Computed values

formula & system & functional & remark & result \\
\hline
reaction AlH3(N(CH3)3)* → AlH2(N(CH3)3)* + H* on Mo(110) precovered with 3.6 N(CH3)2 per nm² & surface cell area 1.12 nm² & rev-vdW-DF2 & the layer rearranges into a higher form than its reference, and a lower one may exist & dTS(Al-H), breaking bond 2.00 Å; absolute value of the transition-state imaginary frequency, frozen slab 321 cm^-1; net adsorbate charge at the transition state from Bader analysis -0.09 e; ZPE correction to the forward barrier -0.06 eV \\
elementary step AlH(CH₃)₂* → Al(CH₃)₂* + H* on Al₃Ti(110) (Al termination) with CH₃CH(CH₃)O pre-adsorbed at 3.6 per nm² & surface cell area 1.4 nm² & rev-vdW-DF2 & the layer rearranges into a higher form than its reference, and a lower one may exist; the barrier may be too low, as DFT didn't follow the whole path & dTS(Al-H), breaking bond 3.01 Å; absolute value of the transition-state imaginary frequency, frozen slab 258 cm^-1; ZPE correction to the forward barrier -0.09 eV \\
AlH(CH₃)I* → Al(CH₃)I* + H*, Al/Cu-terminated θ-CuAl₂(101) & - & rev-vdW-DF2 & - & dTS(Al-H), breaking bond 2.70 Å; absolute value of the transition-state imaginary frequency, frozen slab 191 cm^-1; net adsorbate charge at the transition state from Bader analysis -0.19 e; ZPE correction to the forward barrier -0.05 eV \\
reaction AlH3(N(CH3)3)* → AlH2(N(CH3)3)* + H* on Al-terminated RuAl(100) precovered with 7.4 CO per nm² & surface cell area 1.07 nm² & rev-vdW-DF2 & - & dTS(Al-H), breaking bond 2.68 Å; absolute value of the transition-state imaginary frequency, frozen slab 871 cm^-1; net adsorbate charge at the transition state from Bader analysis -0.60 e; ZPE correction to the forward barrier -0.09 eV \\
reaction AlH3(N(CH3)3)* → AlH2(N(CH3)3)* + H* on Al/Ni-terminated NiAl(110) precovered with 3.0 (EtCp) per nm² & surface cell area 1.64 nm² & rev-vdW-DF2 & - & dTS(Al-H), breaking bond 2.67 Å; absolute value of the transition-state imaginary frequency, frozen slab 316 cm^-1; net adsorbate charge at the transition state from Bader analysis 0.33 e; ZPE correction to the forward barrier -0.05 eV \\
reaction AlH(N(CH3)3)* → Al(N(CH3)3)* + H* on Al/Cu-terminated η2-CuAl(001) (axes b < c < a) & - & rev-vdW-DF2 & - & dTS(Al-H), breaking bond 2.64 Å; absolute value of the transition-state imaginary frequency, frozen slab 285 cm^-1; net adsorbate charge at the transition state from Bader analysis 0.30 e; ZPE correction to the forward barrier -0.07 eV \\